Br6CdCs2V in Fm-3m, no. 225 / r2SCAN+U+rVV10 / volume: 31.6 Å3/atom
C26H38CuN4O8 in P1, no. 1 / DFT-HSE06 / computed band gap: 4.14 eV
CrPt4Rh4 in I4/mmm, no. 139 / DFT-r2SCAN (remark: metallic, and in good metals electrons carry most of the heat) / K/μ: 1.97 / longitudinal wave velocity: 5.11 km s⁻¹ / transverse wave speed cT: 2.81 km s⁻¹ / average acoustic velocity: 3.13 km s⁻¹ / ΘD: 384 K / lower limit of lattice thermal conductivity: 1.0 W/m·K
SrCuSn2 in Cmcm / DFT-r2SCAN / average Bader volume of Sr: 20.3 Å^3 / average Bader volume of Cu: 18.6 Å^3 / average Bader volume of Sn: 31.5 Å^3
CsO6TaU in Imma, no. 74 / DFT-r2SCAN / mean atoms-in-molecules (AIM) charge on Cs: 0.92 e / mean atoms-in-molecules (AIM) charge on U: 3.05 e / mean atoms-in-molecules (AIM) charge on Ta: 3.07 e / mean atoms-in-molecules (AIM) charge on O: -1.17 e
Ag2BaSe2 in C2/c, no. 15 / r2SCAN+rVV10 / E_above_hull: 55 meV per atom / atomisation energy per atom: 3.79 eV/atom / theoretical density: 6.05 g/cm³
Cs2Li2PuTe4 in C2/m, no. 12 / r2SCAN+rVV10 / magnitude of ms(Pu) with SOC: 4.30 μB
CaCuGa2Ni in I-4m2, no. 119 / DFT-r2SCAN / heat of formation: -0.37 eV/atom
Ta2CoIrGe2 in Pm / DFT-r2SCAN / effective mass of holes in the b direction: 0.88 mₑ / hole effective mass along a: 0.93 mₑ / mh* (⊥ ab plane): 7.5 mₑ
Ni3Pt4V in I4/mmm, no. 139 / DFT-r2SCAN / heat of formation: -0.30 eV/atom
Ag2Na2PuTe4 in C2/m, no. 12 / r2SCAN+rVV10 / Ag 4d projected DOS at the Fermi level (states/eV per Ag atom): 0.095 / Pu 6d projected DOS at the Fermi level (states/eV per Pu atom): 0.10 / Pu 5f projected DOS at the Fermi level (states/eV per Pu atom): 1.09 / Te 5s projected DOS at the Fermi level (states/eV per Te atom): 0.003 / Te 5p projected DOS at the Fermi level (states/eV per Te atom): 0.32
ordered SrCu2Sb0.5As1.5 in P-4m2, no. 115 / DFT-r2SCAN / closest Cu–As contact distance: 2.41 Å / closest Cu–Sb contact distance: 2.61 Å / closest Sr–Cu contact distance: 3.25 Å